Computed values

| compound | functional | remark | log10 of the desorption rate constant in s⁻¹ at 200 °C | log10 of the desorption rate constant in s⁻¹ at 300 °C | log10 of the desorption rate constant in s⁻¹ at 400 °C |
|---|---|---|---|---|---|
| MoOBr₂/Mo(110) | detailed balance with unit sticking on optB88-vdW//rev-vdW-DF2 | the same calculation in rev-vdW-DF2 missed its lab check on binding energies; some starts fell apart, so it may be short-lived | -35.7 | -26.3 | -19.7 |
| atomic F adsorbed on Mo/Si-terminated tetragonal MoSi2(110) | detailed balance with unit sticking on RPBE//rev-vdW-DF2 | the same calculation in rev-vdW-DF2 missed its lab check on binding energies | -32.8 | -24.6 | -18.8 |
| CH₃F/Ru(0001) | detailed balance with unit sticking on optB88-vdW//rev-vdW-DF2 | the same calculation in rev-vdW-DF2 missed its lab check on binding energies | 11.5 | 11.9 | 12.2 |